| compound | system | functional | remark | result |
|---|---|---|---|---|
| Si(001)-(2×1):H surface (termination intact outside the sites involved) | band of the antisymmetric C-H stretch of CH3 bonded to Si (2 modes per cell) at the reacting site after the step SiH3CH3(g) → SiH2CH3* + H* (at the two atoms of one dimer (bare Ge and bare Ge)), cell area 2.4 nm² | rev-vdW-DF2 | the product may have lower forms | ⟨d⟩ of the stretching bonds 1.102 Å |
| β-Si3N4(0001) functionalized with NH2 at 6.0/nm² and NH at 6.0/nm² | band of the C-O stretch of CO bonded to Mo (the lower in wavenumber of 2 such; 4 modes per cell) at the reacting site after the step Mo(CO)6 → Mo(CO)5* + CO, cell area 1.5 nm² | rev-vdW-DF2 | the product may have lower forms | ⟨d⟩ of the stretching bonds 1.161 Å |
| OH-terminated α-cristobalite SiO2(101) with 4.9 single Si-OH groups per nm² | band of the symmetric Si-C stretch of CH3 bonded to Si (mixed with the Si-N stretch of N bonded to two C and Si; one mode per cell) at the reacting site after the step O-H* + SiMe2(NMe2)2 → O-SiMe2(NMe2)* + HNMe2, cell area 1.6 nm² | r2SCAN+rVV10 | the product may have lower forms | ⟨d⟩ of the stretching bonds 1.852 Å; longitudinal Cartesian force constant between the bonded atoms 15.7 eV/Å² |
| otherwise hydrogen-passivated Si0.25Ge0.75(001)-2×1 surface | band of the symmetric Ge-H stretch of GeH3 bonded to Si (2 modes per cell) at the reacting site after the step Ge2H6(g) → GeH3* + GeH3* (at the two atoms of one dimer (bare Si and bare Si)), cell area 2.5 nm² | r2SCAN+rVV10 | the product may have lower forms | ⟨d⟩ of the stretching bonds 1.531 Å; longitudinal Cartesian force constant between the bonded atoms 15.6 eV/Å² |
| hydroxyl-terminated monoclinic HfO2(-111) with 2.3 terminal and 2.3 bridged OH per nm² | band of the antisymmetric Hf-O stretch of OH bonded to two Hf (mixed with the skeletal bend at Hf bonded to seven O; one mode per cell) at the reacting site after the step O-H* + HfI4 → O-HfI3* + HI, cell area 1.3 nm² | GGA-PBEsol | the product may have lower forms | ⟨d⟩ of the stretching bonds 2.096 Å |
| GaN(10-10) fully covered with Ga–OH and N–H groups (one adsorbate per top-layer Ga or N) | band of the antisymmetric Ga-N stretch of NH bonded to three Ga (mixed with the skeletal bend at NH bonded to three Ga; skeletal bend at Ga bonded to three N and O; 11 modes per cell), cell area 1.0 nm² | GGA-PBEsol | - | ⟨d⟩ of the stretching bonds 1.946 Å |
| bare ruthenium (0001) substrate | band of the Mo-Cl stretch of Cl bonded to Mo and Ru (one mode per cell) at the reacting site after the step MoOCl4 → MoOCl3* + Cl*, cell area 1.0 nm² | r2SCAN+rVV10 | the product may have lower forms | ⟨d⟩ of the stretching bonds 2.367 Å; longitudinal Cartesian force constant between the bonded atoms 7.8 eV/Å²; proportion of the band due to the named motion 73 % |
| hydroxylated MgO(111), with 13.1 bridging OH per nm² | band of the O-H stretch of weakly hydrogen-bonded OH bonded to three Mg (3 modes per cell) at the reacting site after the step O-H* + SiMe3(NMe2) → O-SiMe3* + HNMe2, cell area 0.9 nm² | GGA-PBEsol | the product may have lower forms | ⟨d⟩ of the stretching bonds 0.963 Å |
| a-Al2O3 with 7.2 surface OH sites per nm² | band of the symmetric C-H stretch of CH3 bonded to Si (3 modes per cell) at the reacting site after the step O-H* + SiMe3(NMe2) → O-SiMe3* + HNMe2, cell area 1.1 nm² | r2SCAN+rVV10 | one small patch, and a learned potential made the glass; the product may have lower forms | ⟨d⟩ of the stretching bonds 1.095 Å; longitudinal Cartesian force constant between the bonded atoms 29.8 eV/Å² |
| otherwise H-covered Ge(110) | band of the Ge-H stretch of GeH bonded to three Ge (one mode per cell) at the reacting site before the step GeH4(g) → GeH3* + H* (at two bonded surface atoms (bare Ge and bare Ge)), 1.4 nm² cell | r2SCAN+rVV10 | - | ⟨d⟩ of the stretching bonds 1.550 Å; longitudinal Cartesian force constant between the bonded atoms 14.3 eV/Å² |
| AlN(10-10) fully covered with Al–NH2 and N–H groups (one adsorbate per top-layer Al or N) | band of the antisymmetric N-H stretch of weakly hydrogen-bonded NH2 bonded to Al (3 modes per cell) at the reacting site after the step N-H* + HfCl4 → N-HfCl3* + HCl, cell area 0.9 nm² | HSE06-D3(BJ) | the product may have lower forms | ⟨d⟩ of the stretching bonds 1.011 Å |
| hydroxylated hexagonal La2O3(0001) at a coverage of 10.0 OH per nm² | band of the O-H stretch of hydrogen-bonded OH bonded to three La (one mode per cell), cell area 1.2 nm² | rev-vdW-DF2 | one of several forms of this termination | ⟨d⟩ of the stretching bonds 1.006 Å |
| hydroxylated monoclinic ZrO2(-111), with 2.3 terminal OH, 2.3 bridging OH and 2.3 H2O per nm² | band of the O-H stretch of OH bonded to Zr (3 modes per cell), 1.3 nm² cell | rev-vdW-DF2 | - | ⟨d⟩ of the stretching bonds 0.973 Å |